Q: What does r2SCAN meta-GGA give for BiGa₂OF₇ [Imm2]?
A: The hole mass (along c) is 0.96 m_e, the hole mass (along b) is 5.1 m_e and the hole mass (along a) is 6.2 m_e.

Task: estimate the r2SCAN meta-GGA result for Na₄AgPd₃O₈ (sodium silver palladium oxide) [C2/m].
Answer: hole mass (along b) 1.4 m_e and hole mass (at 28° from the normal to the ab plane) 2.8 m_e

Task: estimate the r2SCAN+rVV10 result for LiBH4·H2O [P21/c].
Answer: hole mass (at 7° from the normal to the bc plane) 5.8 m_e, hole mass (along b) 9.1 m_e and hole mass (at 7° from c) 20 m_e

Task: estimate the r2SCAN meta-GGA result for tremolite (Ca₂Mg₅Si₈O₂₂(OH)₂).
Answer: hole mass (at 28° from the normal to the ab plane) 2.0 m_e and hole mass (at 3° from [10−1]) 12 m_e

Task: estimate the r2SCAN+rVV10 result for C13H15ClO [P-1].
Answer: hole mass (at 4° from [111]) 6.3 m_e and hole mass (at 9° from [1−11]) 12 m_e

Task: estimate the r2SCAN+rVV10 result for IBr [Cmcm].
Answer: hole mass (along c) 0.59 m_e, hole mass (along b) 2.6 m_e and hole mass (along a) 4.1 m_e

Q: What does r2SCAN meta-GGA give for NaCa3RuO6 [R-3c]?
A: The hole mass (in the ab plane) is 3.5 m_e and the hole mass (along c) is 9.4 m_e.

Task: estimate the r2SCAN+U+rVV10 result for CuFeBr₄ (copper iron bromide) [I4̄].
Answer: hole mass (in the ab plane) 5.8 m_e and hole mass (along c) 7.6 m_e

Q: What does r2SCAN+rVV10 give for Rb₄Pm₃TmS₈ (rubidium promethium thulium sulfide) [R3̄m]?
A: The hole mass (in the ab plane) is 0.64 m_e and the hole mass (along c) is 4.0 m_e.

Task: estimate the r2SCAN+rVV10 result for C16H28Cl6MnN4 [P-1].
Answer: hole mass (at 15° from a) 17 m_e and hole mass (at 19° from the normal to the ac plane) 50 m_e

Task: estimate the r2SCAN meta-GGA result for Bi₆ZnO₈(SO₄)₂ [C2].
Answer: hole mass (at 15° from c) 2.0 m_e, hole mass (at 15° from the normal to the bc plane) 4.0 m_e and hole mass (along b) 12 m_e

Task: estimate the r2SCAN+rVV10 result for LiH₂Cl [Amm2].
Answer: hole mass (along a) 4.4 m_e, hole mass (along c) 7.6 m_e and hole mass (along b) 9.7 m_e

Task: estimate the r2SCAN+U result for alluaudite-type AgCo₃(HPO₄)₂(PO₄).
Answer: hole mass (at 20° from [10−1]) 7.2 m_e, hole mass (along b) 12 m_e and hole mass (at 15° from [101]) 14 m_e

Task: estimate the r2SCAN+rVV10 result for BiAuSeS [R3m].
Answer: hole mass (in the ab plane) 1.1 m_e and hole mass (along c) 0.44 m_e

Q: What does r2SCAN meta-GGA give for NaCaHoH6 [P-6]?
A: The hole mass (in the ab plane) is 2.0 m_e and the hole mass (along c) is 1.4 m_e.

Task: estimate the r2SCAN meta-GGA result for Ag₃Zr₂F₁₄ (silver zirconium fluoride) [P1̄].
Answer: hole mass (at 10° from [111]) 1.5 m_e, hole mass (at 2° from [1−10]) 6.1 m_e and hole mass (at 10° from [11−1]) 13 m_e

Q: What does r2SCAN meta-GGA give for MgZn₂S₃ (magnesium zinc sulfide) [Imm2]?
A: The hole mass (along a) is 0.77 m_e, the hole mass (along c) is 1.1 m_e and the hole mass (along b) is 1.3 m_e.

Task: estimate the r2SCAN meta-GGA result for K₆Pb₂O₅ (potassium lead oxide) [P1̄].
Answer: hole mass (at 8° from [101]) 5.1 m_e, hole mass (at 30° from [1−1−1]) 16 m_e and hole mass (at 17° from the normal to the ac plane) 31 m_e

Q: What does r2SCAN meta-GGA give for Cs₃Ag₂CdF₉ (cesium silver cadmium fluoride) [P3̄m1]?
A: The hole mass (in the ab plane) is 0.95 m_e and the hole mass (along c) is 1.1 m_e.

Task: estimate the r2SCAN meta-GGA result for Sr₂Ca(BO₃)₂ [C2/m].
Answer: hole mass (along b) 1.1 m_e, hole mass (at 3° from a) 1.6 m_e and hole mass (at 3° from the normal to the ab plane) 31 m_e

Task: estimate the r2SCAN+rVV10 result for CsLuUS₅ (cesium lutetium uranium sulfide) [Cmcm].
Answer: hole mass (along a) 1.2 m_e

Q: What does r2SCAN+rVV10 give for C₇H₁₄ClNS₂Sn [P1̄]?
A: The hole mass (at 4° from [110]) is 8.7 m_e and the hole mass (at 28° from [1−10]) is 25 m_e.

Q: What does r2SCAN meta-GGA give for HfH₂S [R3m]?
A: The hole mass (in the ab plane) is 0.17 m_e and the hole mass (along c) is 4.1 m_e.

Task: estimate the r2SCAN+rVV10 result for RbLiAl₂Cl₈ (rubidium lithium aluminum chloride) [R3̄].
Answer: hole mass (in the ab plane) 10 m_e and hole mass (along c) 6.6 m_e

Q: What does r2SCAN+rVV10 give for Ac₂SnI₂ (actinium tin iodide) [R3̄m]?
A: The hole mass (in the ab plane) is 1.1 m_e and the hole mass (along c) is 14 m_e.

Task: estimate the r2SCAN+rVV10 result for WMo₂Te₄Se₂ [P6̄m2].
Answer: hole mass (in the ab plane) 0.86 m_e and hole mass (along c) 28 m_e

Task: estimate the r2SCAN+U result for CaUNbO6 [P-31c].
Answer: hole mass (along c) 42 m_e

Task: estimate the r2SCAN+rVV10 result for Sr₂TeCl₂ [P3̄m1].
Answer: hole mass (in the ab plane) 0.99 m_e and hole mass (along c) 45 m_e

Q: What does r2SCAN meta-GGA give for KMgP [P4/nmm]?
A: The hole mass (in the ab plane) is 0.66 m_e and the hole mass (along c) is 13 m_e.

Task: estimate the r2SCAN+U result for FeNb₂O₆ (iron niobium oxide) [P4₂/mnm].
Answer: hole mass (along c) 9.2 m_e

Task: estimate the r2SCAN meta-GGA result for La₃Y₁₃O₂₄ (lanthanum yttrium oxide) [C2].
Answer: hole mass (along b) 3.5 m_e, hole mass (at 13° from a) 3.7 m_e and hole mass (at 13° from the normal to the ab plane) 8.3 m_e

Q: What does r2SCAN+rVV10 give for CsNaPbS₂ (cesium sodium lead sulfide) [C2/m]?
A: The hole mass (along b) is 2.0 m_e, the hole mass (at 9° from the normal to the bc plane) is 4.6 m_e and the hole mass (at 9° from c) is 19 m_e.